According to HSE, P on O's site in ZnInGaO4 in R3m (ordered model, (3 Ga + 1 Zn)-coordinated O site, charge +1, P relaxed off the site) (remark: its small supercell probably lowers the symmetry) has a shortest P–O distance among the neighbors of P and of its initial site of 1.65 Å, a longitudinal spring constant between phosphorus and its nearest oxygen atom among the neighbors of its relaxed and initial positions of 20.9 eV/Å², a shortest P–Ga distance among the neighbors of P and of its initial site of 2.14 Å, a longitudinal spring constant between phosphorus and its nearest gallium atom among the neighbors of its relaxed and initial positions of 17.3 eV/Å², a length of each of the 2nd through 3rd shortest P–Ga contacts, counting neighbors of P and of its unrelaxed position of 2.27 Å and a P–Ga stretching force constant for the 2nd to 3rd nearest Ga atoms among the neighbors of P and of its initial site of 10.4 eV/Å².

At the r²SCAN level, a P_Ga center in α-gallium oxide (in the q = +2 charge state) shows a d_P–O (3 nearest O) of 1.68 Å, a harmonic phosphorus–oxygen stretch constant for the 3 closest oxygen atoms of 8.0 eV/Å², an interatomic distance r between P and its 4th–6th closest O atoms of 1.84 Å and a P–O stretching force constant for the 4th to 6th nearest O atoms of -1.4 eV/Å².